Ba6Te3SCl2 (space group C2/m) by r2SCAN+rVV10 -> average partial charge on barium by Bader partitioning 1.32 e, average partial charge on tellurium by Bader partitioning -1.49 e, average partial charge on sulfur by Bader partitioning -1.57 e, average partial charge on chlorine by Bader partitioning -0.94 e
triclinic HgRuF6 (space group No. 2) by r2SCAN -> average partial charge on mercury by Bader partitioning 1.41 e, average partial charge on ruthenium by Bader partitioning 2.23 e, average partial charge on fluorine by Bader partitioning -0.61 e
hexagonal TiMo2GaC2 (space group No. 194) by r2SCAN -> average partial charge on titanium by Bader partitioning 1.76 e, average partial charge on molybdenum by Bader partitioning 0.85 e, average partial charge on gallium by Bader partitioning -0.24 e, average partial charge on carbon by Bader partitioning -1.61 e
rhombohedral Li2ScIO6 (space group No. 146) by r2SCAN -> average partial charge on lithium by Bader partitioning 0.90 e, average partial charge on scandium by Bader partitioning 2.16 e, average partial charge on iodine by Bader partitioning 3.73 e, average partial charge on oxygen by Bader partitioning -1.28 e
triclinic Ba2MgV2Si4O14 (space group No. 1) by r2SCAN+U -> average partial charge on barium by Bader partitioning 1.66 e, average partial charge on magnesium by Bader partitioning 1.76 e, average partial charge on vanadium by Bader partitioning 1.88 e, average partial charge on silicon by Bader partitioning 3.32 e, average partial charge on oxygen by Bader partitioning -1.58 e
tetragonal SrYbH2Cl2 (space group No. 99) by r2SCAN -> average partial charge on strontium by Bader partitioning 1.54 e, average partial charge on ytterbium by Bader partitioning 1.55 e, average partial charge on hydrogen by Bader partitioning -0.72 e, average partial charge on chlorine by Bader partitioning -0.83 e
i-MAX Sc2W4Al3C3 by r2SCAN -> average partial charge on scandium by Bader partitioning 1.58 e, average partial charge on tungsten by Bader partitioning 0.05 e, average partial charge on aluminum by Bader partitioning 0.59 e, average partial charge on carbon by Bader partitioning -1.70 e
K2U(BO3)2 (space group R-3m) by r2SCAN+U -> average partial charge on potassium by Bader partitioning 0.86 e, average partial charge on uranium by Bader partitioning 2.68 e, average partial charge on boron by Bader partitioning 2.41 e, average partial charge on oxygen by Bader partitioning -1.54 e
orthorhombic Nb2NiSeS4 (space group No. 63) by r2SCAN+rVV10 -> average partial charge on nickel by Bader partitioning 0.20 e, average partial charge on niobium by Bader partitioning 1.87 e, average partial charge on selenium by Bader partitioning -0.58 e, average partial charge on sulfur by Bader partitioning -0.84 e
orthorhombic SrRh2Al10 (space group No. 63) by r2SCAN -> average partial charge on strontium by Bader partitioning 1.22 e, average partial charge on rhodium by Bader partitioning -4.23 e, average partial charge on aluminum by Bader partitioning 0.72 e
Fe2TiGa (space group Fm-3m) by r2SCAN -> average partial charge on iron by Bader partitioning -0.41 e, average partial charge on titanium by Bader partitioning 1.19 e, average partial charge on gallium by Bader partitioning -0.37 e
C6H10N4O4 (space group P-1) by r2SCAN+rVV10 -> average partial charge on carbon by Bader partitioning 1.36 e, average partial charge on hydrogen by Bader partitioning 0.21 e, average partial charge on oxygen by Bader partitioning -1.24 e, average partial charge on nitrogen by Bader partitioning -1.34 e
tetragonal CoIrAl2 (space group No. 123) by r2SCAN -> average partial charge on cobalt by Bader partitioning -1.79 e, average partial charge on iridium by Bader partitioning -2.47 e, average partial charge on aluminum by Bader partitioning 2.13 e
monoclinic SrCaNi (space group No. 11) by r2SCAN+rVV10 -> average partial charge on strontium by Bader partitioning 1.02 e, average partial charge on calcium by Bader partitioning 0.54 e, average partial charge on nickel by Bader partitioning -1.56 e
SrRh2Zn (space group R-3m) by r2SCAN -> average partial charge on strontium by Bader partitioning 1.39 e, average partial charge on rhodium by Bader partitioning -0.75 e, average partial charge on zinc by Bader partitioning 0.12 e
triclinic Li3Ga(BO3)2 (space group No. 2) by r2SCAN -> average partial charge on lithium by Bader partitioning 0.90 e, average partial charge on gallium by Bader partitioning 1.97 e, average partial charge on boron by Bader partitioning 2.42 e, average partial charge on oxygen by Bader partitioning -1.58 e
tetragonal VCo4Al5 (space group No. 123) by r2SCAN -> average partial charge on vanadium by Bader partitioning 0.21 e, average partial charge on cobalt by Bader partitioning -2.15 e, average partial charge on aluminum by Bader partitioning 1.68 e
tetragonal ruthenium monoboride (RuB) (space group No. 109) by r2SCAN -> average partial charge on ruthenium by Bader partitioning 0.04 e, average partial charge on boron by Bader partitioning -0.04 e
tetragonal Fr2SeBr4 (space group No. 139) by r2SCAN+rVV10 -> average partial charge on francium by Bader partitioning 0.86 e, average partial charge on selenium by Bader partitioning 0.36 e, average partial charge on bromine by Bader partitioning -0.52 e
tetragonal Ti2TaPt (space group No. 131) by r2SCAN -> average partial charge on titanium by Bader partitioning 1.03 e, average partial charge on tantalum by Bader partitioning 0.49 e, average partial charge on platinum by Bader partitioning -2.55 e
orthorhombic Rb2FeTe2 (space group No. 72) by r2SCAN+rVV10 -> average partial charge on rubidium by Bader partitioning 0.77 e, average partial charge on iron by Bader partitioning 0.68 e, average partial charge on tellurium by Bader partitioning -1.11 e
AmSe2I2 (space group P-1) by r2SCAN+rVV10 -> average partial charge on americium by Bader partitioning 1.63 e, average partial charge on selenium by Bader partitioning -0.30 e, average partial charge on iodine by Bader partitioning -0.52 e
AgSO3 (space group P21/c) by r2SCAN -> average partial charge on silver by Bader partitioning 0.78 e, average partial charge on sulfur by Bader partitioning 3.27 e, average partial charge on oxygen by Bader partitioning -1.35 e
C4H10N4Na2O7 (space group P-1) by r2SCAN+rVV10 -> average partial charge on sodium by Bader partitioning 0.90 e, average partial charge on carbon by Bader partitioning 0.40 e, average partial charge on oxygen by Bader partitioning -0.93 e, average partial charge on nitrogen by Bader partitioning 0.05 e, average partial charge on hydrogen by Bader partitioning 0.29 e